First-principles data

crystal, space group, system, method, remark, volume per atom [Å3/atom]
Mn5FePt2Ni8, P-1, -3% biaxial strain in the (001) plane, r²SCAN, doubtful: this method may have relaxed the cell to another structure than the given one, 12